PET-OMAD-S (machine-learned potential) predicts that orthorhombic Ag2ZnTiS2Te2 [Fmm2, No. 42] (remark: without LO-TO splitting) has an ω_max(Γ) of 392 cm-1. hybrid DFT (HSE06) predicts that monoclinic B2PSb [C2/m, No. 12] (remark: without LO-TO splitting) has an ω_max(Γ) of 471 cm-1. DFT-PBEsol gives Zr2PtAl3 [P3m1] (on the lattice of Ti2PtAl3) (remark: without LO-TO splitting) an ω_max(Γ) of 433 cm-1. N12 gives half-Heusler ZrRuTe (ε_[111] = +1.6%, uniaxial) (remark: without LO-TO splitting) an ω_max(Γ) of 223 cm-1. DFT-PBEsol gives Ca2Au [Cmce] (-0.5% uniaxial strain along [100]) (remark: without LO-TO splitting) an ω_max(Γ) of 177 cm-1. PET-OMat-S (machine-learned potential) gives CoAu3 [R-3m] (remark: without LO-TO splitting) an ω_max(Γ) of 215 cm-1. DFT (r2SCAN) gives ZnHfO3 [Pnma] (remark: doubtful: two programs disagree under PBEsol; without LO-TO splitting) an ω_max(Γ) of 751 cm-1. DFT-PBEsol gives orthorhombic CaO2 [Cmcm, No. 63] (biaxial ε_∥ = +3%, (001) plane) (remark: without LO-TO splitting) an ω_max(Γ) of 878 cm-1. PET-OMat-S (machine-learned potential) gives orthorhombic InGaAl3Sb5 [Imm2, No. 44] (remark: without LO-TO splitting) an ω_max(Γ) of 321 cm-1. DFT (r2SCAN) predicts that hexagonal W2GaC [P6_3/mmc, No. 194] (external pressure of 3 GPa) (remark: without LO-TO splitting) has an ω_max(Γ) of 635 cm-1. DFT-PBEsol predicts that MnSi2 [P4/mmm] (remark: without LO-TO splitting) has an ω_max(Γ) of 485 cm-1. MACE-MPA-0 (machine-learned potential) predicts that SrCu3O4 [Cmmm] (-0.5% uniaxial strain along [010]) (remark: without LO-TO splitting) has an ω_max(Γ) of 514 cm-1. DFT (r2SCAN) predicts that orthorhombic In5GaP5Bi [Pmm2, No. 25] (remark: without LO-TO splitting) has an ω_max(Γ) of 330 cm-1. DFT (r2SCAN) predicts that Zn6STe5 [C222] (remark: without LO-TO splitting) has an ω_max(Γ) of 272 cm-1. PET-MAD-S 1.6 (machine-learned potential) predicts that orthorhombic Ga5Sb3Te3 [Pmm2, No. 25] (remark: without LO-TO splitting) has an ω_max(Γ) of 227 cm-1. PET-OMat-S (machine-learned potential) gives MoNi [P4/mmm] (remark: without LO-TO splitting) an ω_max(Γ) of 232 cm-1.